transition-state theory on r2SCAN+rVV10 predicts that the reaction Si-Si + HF → Si-F + H-Si of one molecule with one Si-Si bond in a-SiOₓ (x = 1.5, Si₄₄O₆₆ model) (single reaction site chosen for low ETS, 2.42 Å bond, first shell of attacked Si: 2 O and 2 Si, of leaving Si: 2 O and 2 Si, θ at the leaving atom = 101°, 105° and 125° relative to the bond) (remark: not checked against measurements; the glass is a bond-switching model; other bonds change too; no tunnelling or back reaction) has a log10 of the frequency factor in s⁻¹ at 900 °C, zero-point term included of 12.6.
ωB97X-D3(BJ) predicts that gaseous MoCl2(CO)2⁻ (doublet, anion of: dicarbonyldichloromolybdenum) has a Mo–Cl interatomic distance (central atom to ligand) of 2.378 Å, a Mo–C interatomic distance (central atom to ligand) of 1.888 Å, a ∠C–Mo–C of 75 deg, an angle C-Mo-Cl of 108 deg and a ∠Cl–Mo–Cl of 135 deg.
PBEsol at r2SCAN's lattice predicts that the indium–silicon complex (In_{Hf}–Si_{Hf}) in monoclinic HfO₂ (charge state -1, C1 symmetry) has an interatomic distance d_Si–O from the defect Si, averaged over 2 adjacent O atoms of 1.660 Å.
DFT (r2SCAN) gives an O atom (bonded to 2 Ga and 1 Zn; 3.23 Å from the defect) at an O vacancy holding one H (charge +1; as H on metal; the missing O was bonded to 2 Ga and 1 Zn; nearest metals Ga at 1.7 Å, Zn at 1.8 Å, Ga at 3.0 Å, Zn at 3.5 Å and Zn at 3.5 Å) in amorphous oxide of Ga and Zn in the atomic ratio 1:5 (remark: such values missed their lab check; a learned potential made the glass; includes a lasting rearrangement of the glass) a ¹⁷O quadrupolar coupling constant C_Q of 6.18 MHz and an EFG tensor asymmetry of 0.59.
rev-vdW-DF2 gives an ordered monolayer of the thiol C11H24S (R-SH → RS* + ½ H2, R = undecyl) on (0001) face of bare ruthenium (grafting density 3.97 molecules/nm², 1 per simulation cell) (remark: this kind of calculation missed its lab check; such tilts were far too large) a tail tilt angle θ from the surface normal of 47 deg.
r2SCAN+rVV10//rev-vdW-DF2 predicts that decomposition of adsorbed Mo(CO)₂ to adsorbed Mo(CO) and adsorbed CO on Mo(110) with 10.7 preadsorbed N atoms per nm² (surface cell area 1.12 nm²) (remark: the same calculation in rev-vdW-DF2 missed its lab check on clean surfaces' barriers; the surface itself rearranges; the layer has a lower arrangement that the search missed; the barrier may be too high, as the path starts above the reactants' lowest state; the layer rearranges into a higher form than its reference, and a lower one may exist) has a forward barrier Ea,fwd, referenced to the adsorbed reactant of 1.85 eV and an activation energy of the reverse reaction from the separately adsorbed products of 2.15 eV.
r2SCAN-D4//ωB97X-D3(BJ) gives the process GeH₃F(g) + e⁻ → GeH₂F(g) + H⁺(g) + 2e⁻ (remark: not checked against measurements) a thermodynamic threshold energy at 0 K of 17.05 eV.
LAK on r2SCAN geometries predicts that In-doped 4H-SiC (P6₃mc, 1.3×10²¹ cm⁻³, 2.78% of C sites substituted) (periodic neutral impurity centers of 3m symmetry, hexagonal site with a first shell of 4 Si, pristine r2SCAN lattice vectors, non-SOC calculation) (remark: not checked against measurements; another form is close in energy, and other methods may prefer it) has a majority-spin VB edge shift (doped − undoped), lowest split level of -0.185 eV, a spectral weight (SW) of the lowest-energy majority-spin level arising from VBM splitting of 80 %, an energy shift on doping of the second-lowest component of the split valence band maximum in the majority-spin channel of 1.890 eV and a spectral weight of the second-lowest majority-spin level derived from the valence-band edge of 11 %.